Calculated properties

| compound | case | method | remark | result |
|---|---|---|---|---|
| aqueous-phase scission of the germanium–silicon bond in GeH2(SiH3)-SiH3 (a molecular model for SiGe) by the HF2⁻ ion | 1 M etchant, no further explicit water, direct path not via an adduct | r²SCAN-D4/SMD//B3LYP-D4 | this method missed its lab check; with so few waters the separated reactants lie too high, so the etchant seems too reactive | free energy of the pre-reaction complex with respect to the isolated reactants at 25 °C 23.7 kJ/mol; Gibbs energy of the transition state relative to the separated reactants (2 Ge-F bonds form, Ge-Si breaks and H transfer, 25 °C) 137.7 kJ/mol; G_rel of the product complex (25 °C, reference: infinitely separated reactants) 25.0 kJ/mol |
| Ge–Ge bond scission in the Ge model cluster Ge(GeH3)(OH)2–GeH3 by F⁻(aq) | 1 M etchant, 4 more waters treated explicitly, associative channel | r²SCAN-D4/SMD//B3LYP-D4 | this method missed its lab check | free energy of the pre-reaction complex with respect to the isolated reactants at 25 °C 12.5 kJ/mol; G_rel of the 1st TS (forming Ge–F bond, 25 °C, zero at separated reactants) 39.9 kJ/mol; G_rel of the 1st intermediate (adduct, T = 25 °C, referenced to separated reactants) 30.7 kJ/mol; ΔG_TS2 (Ge-Ge breaking, T = 25 °C, relative to the free reactants) 97.4 kJ/mol; G_rel of intermediate 2 after bond scission and attachment of a new group to the center (25 °C, reference: separated reactants) 88.4 kJ/mol; Gibbs free energy of TS3 (H transfer) relative to the separated reactants at 25 °C 89.5 kJ/mol |
| aqueous cleavage of the Si-Ge bond of Si(OH)2-Ge on an edge of a ten-atom cage cut from silicon and capped with H, as on a (100) face, with Si elsewhere (a cluster model of SiGe) by OH⁻ | 1 M etchant, 3 more waters treated explicitly, associative channel | PBE0-D3(BJ)/SMD//B3LYP-D4 | this method missed its lab check | free energy of the pre-reaction complex with respect to the isolated reactants at 25 °C -27.2 kJ/mol; G_rel of the 1st TS (forming Si–O bond, 25 °C, zero at separated reactants) 39.5 kJ/mol; G_rel of the 1st intermediate (adduct, T = 25 °C, referenced to separated reactants) -1.8 kJ/mol; G_rel of intermediate 2 after bond scission and attachment of a new group to the center (25 °C, reference: separated reactants) -54.0 kJ/mol; Gibbs free energy of TS3 (H transfer) relative to the separated reactants at 25 °C -27.3 kJ/mol; G_rel of the product complex (25 °C, reference: infinitely separated reactants) -78.4 kJ/mol |
| peroxyacetic acid oxidation of the Si-Si bond in SiF3-Si(GeH3)3, a cluster model of SiGe, in water | microsolvated by 3 additional H2O, c(etchant) = 1 mol/L, oxidation in multiple steps | LC-ωPBE-D3(BJ)/SMD//B3LYP-D4 | this method missed its lab check | free energy of the pre-reaction complex with respect to the isolated reactants at 25 °C 29.9 kJ/mol; free energy of TS1 (Si–O formation with H transfer) relative to the isolated reactants at 25 °C 37.6 kJ/mol; Gibbs energy of the addition intermediate at 25 °C measured from the isolated reactants 31.5 kJ/mol; second transition-state free energy at 25 °C for silicon–oxygen bond formation with hydrogen transfer and cleavage of the Si–Si and O–O bonds, referenced to infinitely separated reactants 63.8 kJ/mol; G_rel of the product complex (25 °C, reference: infinitely separated reactants) -485.9 kJ/mol |
| the aqueous cleavage of the Hf-O bond of Hf(OH)F2-OHf(OH)3 (a cluster model of HfO2) by F⁻ | 3 further explicit waters, etchant at 1 mol/L, a path on which the metal first binds the new group | ωB97M-V/C-PCM//B3LYP-D4 | this method missed its lab check; includes the metal's uptake of water; the metal may hold too few waters; forms with a further bridge, which can be much lower, were left out | free energy of the pre-reaction complex with respect to the isolated reactants at 25 °C -151.0 kJ/mol; G_rel of the 1st TS (forming Hf–F bond, 25 °C, zero at separated reactants) -136.2 kJ/mol; Gibbs energy with respect to the infinitely separated reactants of the intermediate with the bond intact and a new group other than water coordinated to the metal at 25 °C -237.1 kJ/mol; Gibbs free energy change ΔG on going from the separated reactants to the second TS (Hf–O scission) at 25 °C -150.2 kJ/mol; G_rel of the product complex (25 °C, reference: infinitely separated reactants) -173.2 kJ/mol |
| the aqueous cleavage of the Si-O bond of Si(OSiH3)(OH)2-OSiH3 (a cluster model of SiO2) by OH⁻ | no further explicit waters, etchant at 1 mol/L, associative path | r²SCAN-D4/SMD//B3LYP-D4 | this method missed its lab check; with so few waters the separated reactants lie too high, so the etchant seems too reactive | free energy of the pre-reaction complex with respect to the isolated reactants at 25 °C -62.4 kJ/mol; free energy of TS1 (Si–O formation with H transfer) relative to the isolated reactants at 25 °C -3.8 kJ/mol; Gibbs energy of the addition intermediate at 25 °C measured from the isolated reactants -57.3 kJ/mol; Gibbs free energy change ΔG on going from the separated reactants to the second TS (Si–O scission) at 25 °C -32.8 kJ/mol; G_rel of the product complex (25 °C, reference: infinitely separated reactants) -57.6 kJ/mol |
| the aqueous cleavage of the Si-Cl bond of Si(SiH3)3-Cl (a cluster model of silicon after a halogen's etch) by HF | no further explicit waters, etchant at 1 mol/L, direct path with no adduct | ωB97M-V/SMD//B3LYP-D4 | this method missed its lab check | free energy of the pre-reaction complex with respect to the isolated reactants at 25 °C 22.9 kJ/mol; Gibbs free energy of the transition state (Si–F formation, Si–Cl cleavage and H transfer) relative to the separated reactants at 25 °C 152.4 kJ/mol; G_rel of the product complex (25 °C, reference: infinitely separated reactants) 10.6 kJ/mol |
| HF-mediated aqueous Si-O bond scission in Si(CH2CH2CF3)(CH3)2-OSiH3, modelling a silylated oxide or a low-k film | 1 M etchant, 3 more waters treated explicitly, associative channel | ωB97M-V/C-PCM//B3LYP-D4 | this method missed its lab check | free energy of the pre-reaction complex with respect to the isolated reactants at 25 °C 35.5 kJ/mol; Gibbs energy of the addition intermediate at 25 °C measured from the isolated reactants 121.3 kJ/mol; G_rel of the product complex (25 °C, reference: infinitely separated reactants) 29.5 kJ/mol |
| cleavage of the Ga–P bond by HF in water for the Ga(OH)2(H2O)-PH2 cluster model of GaP | 3 additional explicit water molecules, 1 M etchant, direct pathway without adduct formation | DLPNO-CCSD(T)/CBS//B3LYP-D4 plus ωB97M-V/SMD solvation | this method missed its lab check; includes the metal's uptake of water; the metal may hold too few waters | free energy of the pre-reaction complex with respect to the isolated reactants at 25 °C -2.6 kJ/mol; free energy of activation for step 1 (hydrogen transfer) relative to the separate reactants at 25 °C 48.4 kJ/mol; relative Gibbs free energy of the intermediate at 25 °C (bond not yet cleaved, nothing new on the metal centre apart from water, separated reactants = 0) 19.7 kJ/mol; Gibbs energy of the second transition state relative to the separated reactants (Ga-F forms, Ga-P breaks and H transfer, 25 °C) 42.3 kJ/mol; G_rel of the product complex (25 °C, reference: infinitely separated reactants) -26.6 kJ/mol |
| H3O⁺-assisted hydrolysis of Ti(OH)3–OTi(OH)3 (a cluster mimicking TiO2) at the Ti–O bond in water | hydrolysis reaction, 6 additional explicit waters, etchant concentration 1 mol/L | PBE0-D3(BJ)/SMD//B3LYP-D4 | this method missed its lab check; includes the metal's uptake of water; the metal may hold too few waters; forms with a further bridge, which can be much lower, were left out | free energy of the pre-reaction complex with respect to the isolated reactants at 25 °C -15.9 kJ/mol; ΔG‡ (Ti–O cleavage, 25 °C, vs. separated reactants) 34.5 kJ/mol; G_rel of the product complex (25 °C, reference: infinitely separated reactants) 21.0 kJ/mol |
| cleavage of the Ga–N bond by H3PO4 in water for the GaCl2(H2O)-NH2 cluster model of GaN | pathway with the entering group first bound to the metal, at 1 M etchant with 3 more explicit waters | ωB97M-V/C-PCM//B3LYP-D4 | this method missed its lab check; includes the metal's uptake of water; the metal may hold too few waters | free energy of the pre-reaction complex with respect to the isolated reactants at 25 °C -0.7 kJ/mol; Gibbs energy with respect to the infinitely separated reactants of the intermediate with the bond intact and a new group other than water coordinated to the metal at 25 °C -23.0 kJ/mol; Gibbs free energy change ΔG on going from the separated reactants to the second TS (Ga–N scission) at 25 °C 25.3 kJ/mol |
| hydrolysis of the Si–O bond in the SiO2 cluster model Si(OH)3-OSi(OH)3 by H2O in aqueous solution | pure water, 6 explicit water molecules added, via the associative pathway | r²SCAN-D4/SMD//B3LYP-D4 | this method missed its lab check | free energy of the pre-reaction complex with respect to the isolated reactants at 25 °C -21.0 kJ/mol; G_rel of the 1st intermediate (adduct, T = 25 °C, referenced to separated reactants) 32.0 kJ/mol; Gibbs energy ΔG of the 2nd intermediate (addition complex) relative to the infinitely separated reactants at 25 °C 50.8 kJ/mol; G_rel of the 3rd intermediate (adduct, T = 25 °C, zero at isolated reactants) 51.0 kJ/mol; G_rel of the product complex (25 °C, reference: infinitely separated reactants) -0.5 kJ/mol |
| the aqueous oxidation of the Si-Si bond of SiH2(SiH3)-SiH3 (a cluster model of silicon) by HO2⁻ | 4 further explicit waters, etchant at 1 mol/L, multistep oxidation | DLPNO-CCSD(T)/CBS//B3LYP-D4 plus ωB97M-V/SMD solvation | this method missed its lab check | free energy of the pre-reaction complex with respect to the isolated reactants at 25 °C 17.8 kJ/mol; G_rel of the 1st TS (forming Si–O bond, 25 °C, zero at separated reactants) 37.0 kJ/mol; free energy ΔG_int at 25 °C of the reaction intermediate prior to bond scission relative to the free reactants 21.9 kJ/mol; second transition-state free energy at 25 °C for silicon–oxygen bond formation with hydrogen transfer and cleavage of the Si–Si and O–O bonds, referenced to infinitely separated reactants 43.7 kJ/mol; G_rel of the product complex (25 °C, reference: infinitely separated reactants) -499.5 kJ/mol |
| Si–C bond cleavage by aqueous HF2⁻ in the low-k organosilicate cluster model Si(OH)3-CH3 | 1 M etchant, 4 more waters treated explicitly, associative channel | ωB97M-V/C-PCM//B3LYP-D4 | this method missed its lab check | free energy of the pre-reaction complex with respect to the isolated reactants at 25 °C 4.7 kJ/mol; G_rel of the 1st TS (forming Si–F bond, 25 °C, zero at separated reactants) 63.7 kJ/mol; Gibbs energy of the addition intermediate at 25 °C measured from the isolated reactants 40.5 kJ/mol; Gibbs free energy change ΔG on going from the separated reactants to the second TS (Si–C scission and hydrogen transfer) at 25 °C 152.8 kJ/mol; G_rel of the product complex (25 °C, reference: infinitely separated reactants) -96.6 kJ/mol |
| aqueous-phase H2SO5 oxidation of the Si-H bond in SiF3-H | multi-step oxidation pathway, 3 extra explicit waters, 1 mol L⁻¹ pre-associated etchant | PBE0-D3(BJ)/SMD//B3LYP-D4 | this method missed its lab check | free energy of the pre-reaction complex with respect to the isolated reactants at 25 °C 30.5 kJ/mol; free energy of TS1 (Si–O formation with H transfer) relative to the isolated reactants at 25 °C 53.7 kJ/mol; Gibbs energy of the addition intermediate at 25 °C measured from the isolated reactants 45.2 kJ/mol; G_rel of TS2 (H–O formation + Si–H scission + O–O scission + H transfer, 25 °C, zero at isolated reactants) 83.3 kJ/mol; G_rel of the product complex (25 °C, reference: infinitely separated reactants) -431.8 kJ/mol |
| cleavage of the Zn–S bond by HBr in water for the Zn(OH)(H2O)2-SH cluster model of ZnS | direct reaction with 1 M pre-associated etchant without forming an adduct, 3 extra explicit solvent waters | ωB97M-V/C-PCM//B3LYP-D4 | this method missed its lab check; includes the metal's uptake of water; the metal may hold too few waters | free energy of the pre-reaction complex with respect to the isolated reactants at 25 °C -72.7 kJ/mol; Gibbs energy at 25 °C of the activated complex (forming Zn···Br, breaking Zn···S) minus that of the isolated reactants -36.7 kJ/mol; G_rel of the product complex (25 °C, reference: infinitely separated reactants) -48.6 kJ/mol |